DFT results

Task: estimate the r2SCAN result for the (0001) face of VAlO₃ (space group R3̄, no. 148) (t_film = 9.1 Å).
Answer: density of states N(E) averaged over approximately EF ± 0.2 eV 0.615 states/eV per atom, spin polarisation in the vicinity of the Fermi level 100 % and largest single-site spin moment (m_max) 1.814 μB